First-principles data

[r2SCAN+rVV10] trigonal BiSn2Rb2P (space group P3m1): interband contribution to ε_2 at 3 eV = 13, interband contribution to ε_2 at 5 eV = 6.5